DFT results

formula & system & method & remark & initial-state oxygen 1s core-electron binding energy minus its mean value in the film without defects [eV] & initial-state ΔBE(O 1s) vs. the same atom without the defect [eV] \\
\hline
low-density amorphous InGaZnO$_{4}$ (4.75 g/cm³) & O atom (bonded to 1 In and 2 Zn; 3.29 Å from the defect) at interstitial H (charge -1; as a hydroxyl; nearest metals Zn at 2.6 Å, Zn at 2.6 Å, In at 2.7 Å, Ga at 2.8 Å and Ga at 3.1 Å) & r2SCAN meta-GGA & not checked against measurements; a learned potential made the glass; metals trap two of the electrons, and in HSE06 such forms are almost never as stable as charge +1; without the cell's charged background, about 0.2 eV higher per unit of positive charge; with the core hole its sign may differ & -0.36 & 0.08 \\